DFT results

Formula, Symmetry, Method, Result
TlLaCd₂S₄, R3̄m, r2SCAN+rVV10, net magnetic moment 0.0 μB per atom
HgGeTeO₆, P312, r2SCANh, net magnetic moment 0.0 μB per atom
BaBeSn₂S₆, P1, r²SCAN, density 3.87 g/cm³; energy above competing phases 44 meV/atom; cohesive energy 4.02 eV/atom
Rb₂TlScBr₆, Fm3̄m, r2SCAN+rVV10, calculated band gap 3.1 eV
Ba₂BC₂N₂(CN), Imm2, r²SCAN, formation energy -0.4 eV per atom
KCrSe2, Fd-3m, r²SCAN, density 4.46 g/cm³; energy above competing phases 84 meV/atom; cohesive energy 3.39 eV/atom
PaOCl₃, C2/m, "an optimally tuned hybrid (PBE-based, with a spin-orbit correction)", "calculated excess of the least direct gap over the band gap, by the optimally tuned hybrid 0.04 eV"
Ba₂CrWO₆, I4/mmm, r2SCAN+U+rVV10, volume 13 Å³ per atom